Computed values

alpha-quartz silica, sodium–aluminum complex (Na_i–Al_Si), charge +1, spin 1/2, about C1 symmetry, nucleus: Na with 6 O at 2.18 to 2.55 Å, part of the defect, 3.45 Å from the atom with the most spin by HSE (remark: HSE06, which gave the structure, may spread the hole too far; the isotropic part lacks core polarization) → smallest-magnitude principal value of the ²³Na hyperfine tensor -0.29 MHz, A(²³Na) principal component of intermediate magnitude -0.47 MHz, principal component of the sodium-23 hyperfine interaction with the greatest magnitude 0.72 MHz